First-principles data

Ni₂NbSi (#31), spin-unpolarized / r²SCAN / volume: 13 Å³ per atom
Ti₂Ni₃Bi₃ (#8) / r2SCAN+rVV10 / volume: 20 Å³ per atom
LaMnGe (#129) / r²SCAN / volume: 23 Å³ per atom
Fe4Ga2O9 (C2/m) / r²SCAN / volume: 11 Å³ per atom
AlRuO₃ (#2), spin-unpolarized / r²SCAN / volume: 10 Å³ per atom
Sc₂GaB₂ (#65) / r²SCAN / volume: 13 Å³ per atom
Zn₂N (#166) / r²SCAN / volume: 13 Å³ per atom
W₂MoN₅ (#12) / r²SCAN / volume: 11 Å³ per atom